Computed values

r²SCAN+U predicts that YMnGeO5 [P-1] (at 600 K) has a median phonon MFP for thermal transport of 5.1 nm, a v_median of heat-carrying phonons of 2.9 km/s and a median lifetime of the phonons responsible for heat conduction of 1.7 ps.
r²SCAN predicts that SrNb4O6 [P4/mmm] (at 600 K) has a median phonon MFP for thermal transport of 3.5 nm, a v_median of heat-carrying phonons of 2.8 km/s and a median lifetime of the phonons responsible for heat conduction of 1.4 ps.
r²SCAN gives GeTa2O6 [Cc] (at 600 K) a median phonon MFP for thermal transport of 23 nm, a v_median of heat-carrying phonons of 2.7 km/s and a median lifetime of the phonons responsible for heat conduction of 8.4 ps.
r²SCAN gives NaPdPS4 [I4/mcm] (at 300 K) a median phonon MFP for thermal transport of 7.0 nm, a v_median of heat-carrying phonons of 3.0 km/s and a median lifetime of the phonons responsible for heat conduction of 2.4 ps.
r²SCAN predicts that Pr2O2S [P-3m1] (at 600 K) has a median phonon MFP for thermal transport of 34 nm, a v_median of heat-carrying phonons of 2.8 km/s and a median lifetime of the phonons responsible for heat conduction of 11 ps.
r²SCAN predicts that SrGa2O4 [P21/c] (at 600 K) has a median phonon MFP for thermal transport of 7.3 nm, a v_median of heat-carrying phonons of 2.4 km/s and a median lifetime of the phonons responsible for heat conduction of 3.0 ps.
r²SCAN+rVV10 predicts that YSbS3 [P21/m] (at 300 K) has a median phonon MFP for thermal transport of 36 nm, a v_median of heat-carrying phonons of 2.4 km/s and a median lifetime of the phonons responsible for heat conduction of 14 ps.
r²SCAN predicts that L12 Fe3Ge (at 600 K) has a median phonon MFP for thermal transport of 4.6 nm, a v_median of heat-carrying phonons of 2.6 km/s and a median lifetime of the phonons responsible for heat conduction of 1.8 ps.